At the transition-state theory on RPBE with PBEsol's prefactor level, an individual Ge atom on the (110) surface of Rh (remark: the same calculation in r2SCAN+rVV10 missed its lab check on barriers) shows a per-path rate constant for hopping in the direction with the second-lowest barrier at 25 °C of 1.4e-05 s⁻¹, a per-path rate constant for hopping in the direction with the second-lowest barrier at 100 °C of 0.040 s⁻¹, a per-path rate constant for hopping in the direction with the second-lowest barrier at 250 °C of 340 s⁻¹ and a per-path rate constant for hopping in the direction with the second-lowest barrier at 400 °C of 52000 s⁻¹.
According to r2SCAN with half a core hole, an O atom (neighbours Ga at 1.83 Å (which has 4 O), Zn at 1.86 Å (4 O), In at 2.17 Å (6 O); 2.95 Å from the defect) at an O vacancy (charge 0; the missing O was bonded to 2 In and 1 Zn; nearest metals In at 1.6 Å, In at 2.3 Å, Ga at 2.8 Å, Zn at 2.9 Å and Ga at 3.4 Å) in amorphous mixed oxide of indium, gallium and zinc in the atomic proportions 3:2:1 (remark: such values missed their lab check; a learned potential made the glass) has an O K-edge XANES onset shift (same atom, with defect minus without) of 0.20 eV and a ΔE_centroid (O K-edge XAS, relative to the same atom without the defect) of 0.13 eV.
According to r2SCAN+rVV10, a free-standing (100) film of 7 cation layers cut from rock salt (Fm-3m) MgO (3×3 cell, bare, doped with 1 Be for Mg per 79 Å² cell, dopants in the outermost cation layer) (remark: not checked against measurements) has a mean bond-vector displacement upon doping in cation plane 1 from the face nearest the dopants of 0.16 Å, a mean bond-vector displacement upon doping in cation plane 2 from the face nearest the dopants of 0.05 Å, a mean bond-vector displacement upon doping in cation plane 3 from the face nearest the dopants of 0.02 Å, a mean bond-vector displacement upon doping in cation plane 4 from the face nearest the dopants of 0.00 Å, a mean bond-vector displacement upon doping in cation plane 5 from the face nearest the dopants of 0.00 Å and a mean bond-vector displacement upon doping in cation plane 6 from the face nearest the dopants of 0.00 Å.
At the DD-PBE0 level, fluorine incorporated in place of oxygen in an amorphous oxide of In, Ga and Zn in the atomic ratio 1:3:6 (O site, original bond lengths 1.93 Å (Ga) and 1.96, 1.99, 2.05 Å (Zn)) (remark: a learned potential made the glass; not checked against measurements; one site in one model; includes a lasting rearrangement of the glass) shows a Fermi level, counted upwards from the conduction band minimum, at which the ion takes two electrons and parts into a neutral O vacancy and a distant ion (charge +1) of 0.21 eV.